{"formula": "clean Si(001)-(2×1) apart from the reaction site", "case": "reaction SiCl2* → SiCl* + Cl* (decomposition of an adsorbed fragment; the group's Cl moves to a surface Si atom that is two bonds from its site) bridging the two atoms of one dimer (Si and Si), periodic surface cell, 2.36 nm²", "xc": "rev-vdW-DF2//r²SCAN+rVV10", "remark": "not checked against measurements; a state with two lone dangling bonds may have a lower, spin-polarized form", "reaction energy (ΔE_rxn) [eV]": -0.02}